Calculated properties

compound & space group & theory & result & expt. \\
\hline
Ba2ZrTeO6 & R3m & DFT (r2SCAN) & magnetic moment per atom 0.00 μ_B/atom & - \\
AlGaLa & P$\bar{6}$m2, #187 & DFT (r2SCAN) & E$_{form}$ -0.69 eV per atom & - \\
CaGa$_2$Pd & Cmcm, #63 & DFT (r2SCAN) & ρ(300 K) for 8 nm × 8 nm wire from r2SCAN 31.6 μΩ-cm & - \\
InP & - & r2SCAN+rVV10 & maximum eigenvalue of the hole effective-mass tensor 0.47 m_e; splitting between the top two valence bands at the VBM 0.00 eV; minimum energy separation to the next conduction band for states near the CBM 3.20 eV; smallest separation ΔE$_{min}$ to the next band for near-edge hole states 0.00 eV; magnitude of the exchange splitting of the conduction band edge 0.00 eV; energy separation between the VBM and the opposite-spin valence band edge 0.00 eV & hole mass 0.64 m_e \\
In3P2SBr & Pmn21 & r2SCAN+rVV10, averaged at 300 K & ⟨m$_h$*⟩ 0.38 m_e & - \\
LiSe$_2$Tl & I$\bar{4}$m2, #119 & r2SCAN+rVV10 & calculated min. direct gap 0.70 eV & - \\
O$_8$P$_2$SiSr & C2/m, #12 & DFT (r2SCAN) & ρ 3.63 g/cm³; formation energy with respect to competing phases -4 meV/atom; cohesion energy 5.81 eV per atom & - \\
Sr2PbSe3 & P-3m1 & r2SCAN+rVV10 & magnetic moment per atom 0.00 μ_B/atom & - \\